DFT results

HSE06+D3 predicts that CdAlSbSe (R3m, no. 160) has a computed least direct gap of 1.36 eV, a computed band gap with spin-orbit coupling of 1.14 eV, a density of 5.09 g/cm³ and an energy above competing phases of -4 meV/atom.

r²SCAN+rVV10 predicts that an interstitial Au atom in VTe4 (P4/mcc, no. 124) has a binding energy of one added Au atom of -0.90 eV, a volume that one added Au atom takes up of 7.0 Å³ and a change of the cell's net moment with one Au atom added of 7.07 μB.

r²SCAN+rVV10 gives ordered CdTe0.5Se0.5 (P-4m2, no. 115) a bulk modulus of 48 GPa.

r²SCAN+rVV10 predicts that AuSbTe (C2/m) has a formation energy of 0.09 eV/atom.

HSE06 predicts that ordered CaSe0.5S0.5 (R-3m, no. 166) has a computed least direct gap of 3.95 eV and a computed band gap with spin-orbit coupling of 2.93 eV.

r²SCAN, against HSE06's band edges predicts that Tl replacing Be in zinc-blende BeS has a defect's donor level, below the conduction-band bottom of 1.04 eV, a defect's acceptor level, above the valence-band top of 3.71 eV and a defect's deepest level, from the nearer band edge of 1.04 eV.

r²SCAN predicts that Y2Pt3In5 (Cmc21, no. 36) has a density of 10.31 g/cm³, an energy above competing phases of 17 meV/atom, a cohesive energy of 4.58 eV/atom and a states at Fermi level of 0.49 per eV per atom.

r²SCAN predicts that Th4GeSe3 (I4/mmm, no. 139) has a shear modulus of 36 GPa and a Young's modulus of 97 GPa.

r²SCAN predicts that the (21-30) facet of CeCo4B (P6/mmm, no. 191) has a surface energy of 2.15 J/m2.

r²SCAN predicts that the (001) surface of ZrSiSe (P4/nmm) (remark: on (001), next to Se and Zr) has a barrier to splitting gaseous H2 in r2SCAN of 2.117 eV, an energy of H2's fragments side by side in r2SCAN of 1.86 eV and a transition-state energy for splitting H2 in r2SCAN of 2.12 eV.

r²SCAN+rVV10 gives MnIn31Sn16Se16 (P2) a computed band gap of 0.10 eV.

PBEsol gives the (101) facet of ScNb2Al4 (I4/mmm, no. 139) a surface energy of 1.96 J/m2.